First-principles data

At the r²SCAN level, Ru2Gd3Si3 [Cmcm] shows a magnetic moment of 0.00 μB per atom.
According to r²SCAN+rVV10, Tl2SnS3 [C2/m] has a magnetic moment of 0.00 μB per atom.
According to r²SCAN, Rh4ThB4 [P42/nmc] has a magnetic moment of 0.00 μB per atom.
According to r²SCAN+rVV10, Tl3SbO3 [P63mc] has a magnetic moment of 0.00 μB per atom.
According to r²SCAN, CoMg2Y3Si3 [Amm2] has a magnetic moment of 0.00 μB per atom.
According to r²SCAN, Na5Fe3O8 [P43212] has a magnetic moment of 0.00 μB per atom.
According to GGA-PBE, ZnLi2Si [F-43m] has a magnetic moment of 0.00 μB per atom.
According to r²SCANh, GaLaTeO6 [P312] has a magnetic moment of 0.00 μB per atom.
According to r²SCAN, TaMn2LiO6 [P312] has a magnetic moment of 0.20 μB per atom.
At the GGA-PBE level, Mn6Pt2N [P4/mmm] shows a magnetic moment of 0.00 μB per atom.
According to HSE, elpasolite InNaK2F6 has a magnetic moment of 0.00 μB per atom.
At the r²SCAN level, TiTe [P4/nmm] (remark: the magnetic order is undecided) shows a magnetic moment of 1.00 μB per atom.